## rock-salt tin monophosphide (Fm$\bar{3}$m, no. 225)
DFT-HSE06 results
mean density of states in a window of roughly ±0.2 eV centred on E$_F$: 0.312 states/eV per atom
Fermi velocity averaged over the Fermi surface: 14.23 10⁵ m/s

## Sr$_2$Co$_3$Ag$_4$ (Fmmm, no. 69)
DFT-HSE06 results
remark: not the ground state
mean density of states in a window of roughly ±0.2 eV centred on E$_F$: 0.282 states/eV per atom
spin polarization around the Fermi energy: 1.13 %
largest local magnetic moment (spin contribution): 1.965 μB

## potassium hexachlorotantalate(IV) (Fm$\bar{3}$m, no. 225), biaxial ε$_∥$ = +1%, (110) plane
DFT-r2SCAN results
mean density of states in a window of roughly ±0.2 eV centred on E$_F$: 1.012 states/eV per atom
E(ε) − E(0): 0.404 meV per atom
mean in-plane stress (negative in compression): 0.328 GPa

## Fe$_5$Co$_2$Sn (I4/mmm, no. 139)
PBEsol+SOC results
mean density of states in a window of roughly ±0.2 eV centred on E$_F$: 0.893 states/eV per atom
largest local magnetic moment (spin contribution): 2.559 μB
highest atom-resolved orbital moment m$_L$ in absolute value: 0.070 μB

## Rh$_8$Ge (I4/mmm, no. 139), biaxial ε$_∥$ = -1.5%, (110) plane
DFT-PBEsol results
mean density of states in a window of roughly ±0.2 eV centred on E$_F$: 1.419 states/eV per atom
E(ε) − E(0): 5.446 meV per atom
mean in-plane stress (negative in compression): -4.703 GPa

## ZrNi$_2$Si (P6$_3$/mmc, no. 194)
DFT-PBEsol results
remark: doubtful: the differences between the cells may be largely numerical noise or rounding
mean density of states in a window of roughly ±0.2 eV centred on E$_F$: 0.692 states/eV per atom

## Ta$_2$TiMoSi$_4$ (Pmm2, no. 25), under uniaxial strain of -0.5% in the [010] direction
DFT-HSE06 results
mean density of states in a window of roughly ±0.2 eV centred on E$_F$: 0.315 states/eV per atom
E(ε) − E(0): 0.341 meV per atom
uniaxial stress σ (positive in tension): -1.263 GPa

## TaW2C2 (R-3m)
optPBE-vdW results
mean density of states in a window of roughly ±0.2 eV centred on E$_F$: 0.393 states/eV per atom

## ZnSiSe (P3m1), at 1 GPa
WC results
mean density of states in a window of roughly ±0.2 eV centred on E$_F$: 0.312 states/eV per atom
Fermi velocity averaged over the Fermi surface: 8.900 10⁵ m/s

## Ir$_7$Zn (Fm$\bar{3}$m, no. 225)
SCAN results
remark: doubtful
mean density of states in a window of roughly ±0.2 eV centred on E$_F$: 0.734 states/eV per atom

## AgCoNi$_2$ (Imm2, no. 44)
DFT-r2SCAN results
mean density of states in a window of roughly ±0.2 eV centred on E$_F$: 0.915 states/eV per atom
Fermi velocity averaged over the Fermi surface: 2.879 10⁵ m/s
spin polarization around the Fermi energy: -68.93 %
largest local magnetic moment (spin contribution): 1.966 μB

## hexagonal magnesium diboride
MGGAC results
mean density of states in a window of roughly ±0.2 eV centred on E$_F$: 0.210 states/eV per atom
Fermi velocity averaged over the Fermi surface: 8.618 10⁵ m/s

## LaLi$_3$Al$_2$ (P6/mmm, no. 191), under uniaxial strain of -0.5% in the [11$\bar{2}$0] direction
DFT-HSE06 results
remark: doubtful: the cells may differ in a second way, such as a distortion that only some of them made, so their differences needn't come from the stated change
mean density of states in a window of roughly ±0.2 eV centred on E$_F$: 0.572 states/eV per atom

## YPdAu$_4$ (R3m, no. 160)
WC results
mean density of states in a window of roughly ±0.2 eV centred on E$_F$: 0.485 states/eV per atom

## Cu$_3$AsSe$_4$ (I$\bar{4}$2m, no. 121)
DFT-PBEsol results
mean density of states in a window of roughly ±0.2 eV centred on E$_F$: 0.332 states/eV per atom

## Ni$_5$GaSe$_2$ (I4/mmm, no. 139), -3% (001) biaxial strain, out-of-plane dimension fixed
DFT-HSE06 results
mean density of states in a window of roughly ±0.2 eV centred on E$_F$: 0.261 states/eV per atom